Computed values

When an Al_Sn center in CdSnPSb (No. 24) (1 in 8) is calculated with DFT-r2SCAN, the lattice constant a is 6.113 Å, the lattice constant b is 6.226 Å, the lattice constant c is 12.39 Å, the mean distance from the doped site to its 4 nearest neighbours is 2.539 Å and the change in volume per atom is -1.550 %.

When Ca substituting for Rb in Rb2CdSnCl6 (R-3) (1 in 8) is calculated with r2SCAN+D3(BJ) (remark: doubtful), the substitution energy is 0.02 eV.